Computed values

[r2SCAN meta-GGA] cubic La12Fe6Ge [Im-3]: 4s-projected electron count per Ge site in the occupied bands = 1.5, centre of gravity of the occupied Ge 4s states with respect to the Fermi energy = -7.94 eV, 4p-projected electron count per Ge site in the occupied bands = 3.0, centre of gravity of the occupied Ge 4p states with respect to the Fermi energy = -1.77 eV
[r2SCAN meta-GGA] monoclinic La4CoSn2 [P21/m]: 5s-projected electron count per Sn site in the occupied bands = 1.4, centre of gravity of the occupied Sn 5s states with respect to the Fermi energy = -7.09 eV, 5p-projected electron count per Sn site in the occupied bands = 3.0, centre of gravity of the occupied Sn 5p states with respect to the Fermi energy = -1.72 eV
[r2SCAN meta-GGA] La2Ni4SnAs3 [P-4m2]: 4p-projected electron count per As site in the occupied bands = 3.7, centre of gravity of the occupied As 4p states with respect to the Fermi energy = -4.03 eV
[r2SCAN meta-GGA] monoclinic CaY5 [Cm]: 4d-projected electron count per Y site in the occupied bands = 2.1, centre of gravity of the occupied Y 4d states with respect to the Fermi energy = -0.98 eV
[r²SCAN+rVV10] triclinic C12H9AgN4O3 [P-1]: 2p-projected electron count per N site in the occupied bands = 3.1, DOS-weighted average of E − E_VBM over occupied N 2p states = -6.09 eV, 1s-projected electron count per H site in the occupied bands = 0.7, DOS-weighted average of E − E_VBM over occupied H 1s states = -6.73 eV
[r2SCAN meta-GGA] rhombohedral LaAu9Sn2 [R-3m]: 5s-projected electron count per Sn site in the occupied bands = 1.8, centre of gravity of the occupied Sn 5s states with respect to the Fermi energy = -6.53 eV, 5p-projected electron count per Sn site in the occupied bands = 2.6, centre of gravity of the occupied Sn 5p states with respect to the Fermi energy = -3.19 eV
[r2SCAN meta-GGA] orthorhombic YInSi [Cmcm]: 3p-projected electron count per Si site in the occupied bands = 2.9, centre of gravity of the occupied Si 3p states with respect to the Fermi energy = -3.61 eV
[r2SCAN meta-GGA] monoclinic Ni4Rh3Ir [C2/m]: 3d-projected electron count per Ni site in the occupied bands = 8.7, centre of gravity of the occupied Ni 3d states with respect to the Fermi energy = -2.34 eV, 4d-projected electron count per Rh site in the occupied bands = 8.3, centre of gravity of the occupied Rh 4d states with respect to the Fermi energy = -3.02 eV, 5d-projected electron count per Ir site in the occupied bands = 8.0, centre of gravity of the occupied Ir 5d states with respect to the Fermi energy = -3.37 eV
[r2SCAN meta-GGA] rhombohedral Ca3Ni8Ga [R3m]: 3d-projected electron count per Ni site in the occupied bands = 9.0, centre of gravity of the occupied Ni 3d states with respect to the Fermi energy = -1.72 eV, 4s-projected electron count per Ga site in the occupied bands = 1.5, centre of gravity of the occupied Ga 4s states with respect to the Fermi energy = -6.50 eV, 4p-projected electron count per Ga site in the occupied bands = 2.5, centre of gravity of the occupied Ga 4p states with respect to the Fermi energy = -3.40 eV
[r2SCAN meta-GGA] hexagonal LaPt2In3 [P6/mmm]: 5d-projected electron count per La site in the occupied bands = 2.0, centre of gravity of the occupied La 5d states with respect to the Fermi energy = -2.15 eV, 4f-projected electron count per La site in the occupied bands = 0.2, centre of gravity of the occupied La 4f states with respect to the Fermi energy = -1.65 eV, 5d-projected electron count per Pt site in the occupied bands = 9.1, centre of gravity of the occupied Pt 5d states with respect to the Fermi energy = -3.11 eV
[r²SCAN+rVV10] triclinic C11H9FN2O5 [P-1]: 2p-projected electron count per N site in the occupied bands = 3.4, DOS-weighted average of E − E_VBM over occupied N 2p states = -6.01 eV, 2p-projected electron count per F site in the occupied bands = 5.2, DOS-weighted average of E − E_VBM over occupied F 2p states = -6.08 eV
[r2SCAN meta-GGA] hexagonal Y3Ir2In4 [P-6]: 5p-projected electron count per In site in the occupied bands = 2.2, centre of gravity of the occupied In 5p states with respect to the Fermi energy = -2.61 eV
[r2SCAN meta-GGA] tetragonal Ni14ZnSn [P4/mmm]: 5p-projected electron count per Sn site in the occupied bands = 3.2, centre of gravity of the occupied Sn 5p states with respect to the Fermi energy = -4.82 eV
[r2SCAN meta-GGA] LaScPt2Zn [I-4m2]: 5d-projected electron count per Pt site in the occupied bands = 9.0, centre of gravity of the occupied Pt 5d states with respect to the Fermi energy = -3.64 eV, 3d-projected electron count per Zn site in the occupied bands = 10, centre of gravity of the occupied Zn 3d states with respect to the Fermi energy = -7.36 eV
[r2SCAN meta-GGA] monoclinic Co4ZnGa11 [P2/m]: 4p-projected electron count per Ga site in the occupied bands = 2.1, centre of gravity of the occupied Ga 4p states with respect to the Fermi energy = -4.25 eV
[r2SCAN meta-GGA] hexagonal Zn3In4 [P6/mmm]: 3d-projected electron count per Zn site in the occupied bands = 10, centre of gravity of the occupied Zn 3d states with respect to the Fermi energy = -7.80 eV, 5s-projected electron count per In site in the occupied bands = 1.4, centre of gravity of the occupied In 5s states with respect to the Fermi energy = -4.79 eV, 5p-projected electron count per In site in the occupied bands = 2.1, centre of gravity of the occupied In 5p states with respect to the Fermi energy = -3.77 eV